First-principles data

compound, symmetry, system, theory, remark, result
amorphous Al2O3 with 7.2 OH per nm², -, "surface O atom (bonded to H and Al, and to Zn of the adsorbate; 0.2 Å below the adsorbate-free surface's top heavy atom) beside reacted ZnEt2 (split into C2H5Zn (on O) and C2H5 (on Al)), coverage 0.45 per nm²", r2SCAN ΔSCF on r2SCAN+rVV10 geometries, "its lab check passed, but had no case like this; one small patch, and a learned potential made the glass; the surface is metastable, as it has a lower form; other products may be lower", "O 1s binding energy (referenced to the vacuum level of the adsorbate-free surface, calibrated to one measured line) 537.20 eV; O 1s binding energy shift relative to the substrate peak 1.17 eV; O 1s XPS shift due to initial-state effects, measured from the substrate's own peak 0.42 eV; O 1s XPS shift due to final-state effects, measured from the substrate's own peak 0.75 eV"
potassium in place of an tungsten atom in amorphous WN, -, site average, r2SCAN, not checked against measurements; a learned potential made the glass; only 2 sites gave a value; sites were chosen for an easy hop of the host's atom, energy gained on bringing a W vacancy from far away to a neighbouring site -0.01 eV
AlSb, F-43m, Cl on Sb's site, r2SCAN+rVV10 with HSE06 band edges, a charge may not be stable, lowest stable charge state -2 e
baddeleyite-type hafnium oxide, -, "vacancy–Ti defect pair (Vac_{O}–Ti_{Hf}), charge +2, on the O site with 3 Hf at 2.04 to 2.14 Å, atom: Hf with 6 O at 2.03 to 2.20 Å, 2.3 Å from the defect", r2SCAN, -, ground-state q_Bader(Hf) 2.62 e; change in Hf Bader charge relative to the perfect crystal -0.03 e
amorphous InGaZnO4 generated with a cooling rate of 270 K/ps, -, "O atom (bonded to 1 In and 2 Zn; to 1 In, 1 Ga and 2 Zn without the defect; 2.59 Å from the defect) at an O vacancy holding one H (charge +1; as H on metal; the missing O was bonded to 2 In, 1 Ga and 1 Zn; nearest metals Ga at 1.8 Å, Zn at 2.2 Å, In at 2.6 Å, In at 2.8 Å and Ga at 3.3 Å)", HSE06 on r2SCAN geometries, such values missed their lab check; a learned potential made the glass, ¹⁷O quadrupole coupling constant (C_Q) 4.50 MHz
magnesium aluminate spinel, -, Cr interstitial defect (Cr_{i}), DD-RSH-CAM, a lower state may be missing; this method missed its lab check, lowest stable charge state -3 e
T-phase (P42/nmc) ZrO2 (112) film with 8 layers of metal ions and vacuum on both sides, -, "top and bottom surfaces each with 2 H2O added per 37 Å², Miller indices of the 3.6 × 3.6 × 5.2 Å cell", one-shot HSE06 on r2SCAN+rVV10 orbitals and geometries, not checked against measurements; it may have no barrier to the lower form; only metastable, ΔE vs. bulk m-phase (P21/c) and free H2O at 0 K 123.9 meV per cation
elementary step C2H5* + * → CH3CH* + H* on Ni(111), -, -, RPBE//rev-vdW-DF2, not checked against measurements, ΔE of reaction with adsorbates at infinite separation -0.19 eV
O in place of one N atom in the top plane of the TiN(100) surface, -, -, RPBE on rescaled rev-vdW-DF2 geometries, the same calculation in rev-vdW-DF2 missed its lab check on pure metals, "substitution energy (O taken from gaseous H2O minus H2, N returned to gaseous NH3 minus 3/2 H2) -0.59 eV"
NiAl, Pm-3m, "B trapped at a vacancy of Ni, B next to 8 Al and 6 Ni, including the vacancy's formation, B taken from B2H6 with release of H2, removed Ni referred to the pure element", r2SCAN+rVV10 on rescaled r2SCAN geometries, not checked against measurements, solution energy E_sol excluding zero-point energy 2.74 eV; solution energy E_sol with r²SCAN ZPE 2.35 eV
the gas-phase ion-pair formation e⁻ + AcOtBu → OtBu⁻ + CH3CO⁺ + e⁻, -, parent molecule: tert-butyl acetate, PBE0-D3(BJ)//ωB97X-D3(BJ), not checked against measurements, thermochemical onset at 0 K 9.47 eV
"La,Cl-codoped polar orthorhombic ZrO2 (Pca2₁) with La on 3.12% of cation sites and Cl on 1.56% of anion sites", -, "unstressed, disorder represented by a single Zr31LaO63Cl quasirandom cell", r2SCAN, not checked against measurements, a 5.321 Å; unit-cell dimension along the b axis 5.110 Å; lattice parameter c 5.129 Å
"tetragonal (P42/nmc) Hf0.5Zr0.5O2 with La on 6.25% of the cation sites, Al on 6.25% of the cation sites and compensating vacancies on 3.12% of the O sites", -, "stress-free, one quasi-random Hf14Zr14La2Al2O62 cell", PBEsol, "not checked against measurements; the tetragonal cell is distorted, and is tetragonal only on average", ε_∞ (mean) 5.18
wurtzite AlN with Mg on 16.7% of the cation sites and V on 8.33% of the cation sites, -, "stress-free, one quasi-random Al36Mg8V4N48 cell", r2SCAN, -, piezoelectrically stiffened longitudinal sound velocity along the c axis 9.96 km/s
"Sn-doped Ge (Fd-3m, 6.8×10²⁰ cm⁻³, 1.56 at.% substitutional Sn)", -, "periodic dopants in the neutral charge state, undoped r2SCAN lattice vectors, spin-orbit effects omitted, bottom of the conduction band taken at L", HSE06 on r2SCAN geometries, not checked against measurements, number of free charge carriers in the host bands per impurity atom 0.00
(0001) surface of β-Si3N4 with OH and NH coverages of 6.0 and 6.0 nm⁻², -, "ordered monolayer of the aminosilane C12H29NSi (O-H* + R-SiMe2(NMe2) → O-SiMe2R* + HNMe2, R = octyl), coverage 2 molecules nm⁻², 1 per surface cell", BEEF-vdW on rev-vdW-DF2 geometries, not checked against measurements, grafting energy per molecule from the vapour onto the ungrafted surface (favourable when negative) -1.34 eV
gas-phase dissociative ionization e⁻ + HfCp2F2 → HfCp2F⁺ + F + 2 e⁻, -, -, ωB97M-V//ωB97X-D3(BJ), not checked against measurements, thermochemical onset at 0 K 12.06 eV
gaseous SiBrI2, -, name: bromodiiodosilyl radical, ωB97X-D3(BJ), -, distance between Si and Br 2.207 Å; center-to-ligand Si-I separation 2.411 Å; Br–Si–I interatomic angle 109 deg; I–Si–I interatomic angle 111 deg
the second transition state in the aqueous cleavage of the Si-O bond of SiF3-OSiH3 (a cluster model of SiO2) by NH2O⁻, -, "3 further explicit waters, etchant at 1 mol/L, associative path; at this point: Si-O forms and H transfer", B3LYP-D4/C-PCM, -, internuclear distance of the scissile Si–O bond to the leaving group 1.647 Å; absolute value of the imaginary frequency 119 cm-1; d(Si–O) of the forming bond 2.734 Å; ∠(incoming group···central atom–leaving group) 173 deg
gaseous Sr(C5Me5)⁻, -, "singlet, anion of: (pentamethylcyclopentadienyl)strontium", ωB97X-D3(BJ), -, Sr Hirshfeld charge -0.32 e; Hirshfeld charge on the pentamethylcyclopentadienyl ligand -0.68 e
isolated Nb⁰–Mo⁰ atom pair, -, "ΔE = E_pair − ΣE_atom, lowest electronic state identified", scalar-relativistic MP2, not checked against measurements, V(r = 0.45 Å) 3505.8 eV; V(r = 0.5 Å) 2515.0 eV; V(r = 0.6 Å) 1406.8 eV; V(r = 0.7 Å) 841.6 eV; V(r = 0.8 Å) 509.0 eV; V(r = 0.9 Å) 302.4 eV
extra Ga atom in porous organosilicate dielectric (SiCOH) with 2 CH3 : 3 Si, -, "total charge +2, E_F halfway between the band edges, sample mean over cells with the metal at each cell's lowest-energy site", PBEsol on r2SCAN geometries, not checked against measurements; the glass is a bond-switching model, incorporation energy with respect to bulk Ga 4.95 eV; E_sol (ref. free Ga atom) 1.89 eV
SiO2(0001) (α-quartz) with a surface hydroxyl density of 9.7 nm⁻² in the form of geminal silanols, -, "etch step (*O)2Si(OH)2 + HF(g) + NH3(g) → (*O)SiF(OH)2 + *OH + NH3(g) (HF breaking the Si-O back bond, with NH3 as the proton's relay), surface unit cell of 1.44 nm²", ωB97M-V//r2SCAN+rVV10, r2SCAN+rVV10 missed its lab check on barriers; a lower path may exist, reaction barrier with respect to the adsorbed reactant 1.32 eV; TS energy relative to separated reactants 0.27 eV; reverse barrier height referenced to an intermediate 0.70 eV
a vacancy of O at the 180° domain wall on (100) in polar orthorhombic (Pca21) Hf0.5Zr0.5O2, -, "with the tetragonal pattern kept and the polar layers in register, cations ordered in planes that alternate along c, charge +2, defect at (0.25, 0.25, 0.25) of the non-polar parent's cell, 4-fold O site, one defect per 51 Å² of wall", HSE06 on r2SCAN+rVV10 geometries, "not checked against measurements; the periodic cell distorts the wall's potential step; uncorrected for its images' field, which can attract the wall", absolute domain-to-domain energy difference of the defect 0.046 eV